DFT results

compound; space group; system; functional; remark; *CH₃ adsorption energy ΔE from r2SCAN [eV]
cubic ordered CoGe₀.₂₅Si₁.₇₅(111); No. 215; slab: large; r²SCAN; -; 0.09
trigonal Co₈Ga₇Ge₅; No. 156; -; r²SCAN; -; 0.54
orthorhombic Ni₈Cu₃ZnGa₂Ge₅; No. 38; slab: large; r²SCAN; +0.08 eV on another face; 0.75
tetragonal CoCu₂Ga₇(100); No. 128; slab: large; r²SCAN; -; 0.52